{"compound": "CrFeNiZn", "space_group": "P4mm", "method": "optB86b-vdW", "total magnetic moment per atom [μB per atom]": 1.51}
{"compound": "BaCoPtAs2", "space_group": "I-4m2", "method": "MACE-MPA-0 (machine-learned potential)", "remark": "not the ground state", "compression modulus [GPa]": 54}